First-principles data

CdMg3O4 (space group Pm)
functional: CHGNet 0.3.0 (machine-learned potential)
bulk modulus B: 100 GPa

InBi (space group P4/nmm, #129)
functional: LDA
bulk modulus B: 42 GPa